DFT results

crystal & symmetry & method & result \\
\hline
orthorhombic Rh$_{8}$Zn$_{5}$B$_{4}$ & Cmmm & DFT-r2SCAN & imaginary part of the interband dielectric function at 0.5 eV 48; imaginary part of the interband dielectric function at 0.75 eV 30; imaginary part of the interband dielectric function at 1 eV 24; imaginary part of the interband dielectric function at 1.25 eV 22; imaginary part of the interband dielectric function at 1.5 eV 21; imaginary part of the interband dielectric function at 2 eV 18 \\
LaPd4In8 & I4/mmm & DFT-r2SCAN & imaginary part of the interband dielectric function at 3 eV 14; imaginary part of the interband dielectric function at 5 eV 7.6 \\
orthorhombic ZrPt$_{2}$Cu & Pmmn & DFT-r2SCAN & imaginary part of the interband dielectric function at 3 eV 19; imaginary part of the interband dielectric function at 5 eV 12 \\
TiVRu2 & P4/mmm & DFT-r2SCAN & imaginary part of the interband dielectric function at 0.5 eV 40; imaginary part of the interband dielectric function at 0.75 eV 34; imaginary part of the interband dielectric function at 1 eV 28; imaginary part of the interband dielectric function at 1.25 eV 23; imaginary part of the interband dielectric function at 1.5 eV 28; imaginary part of the interband dielectric function at 2 eV 40 \\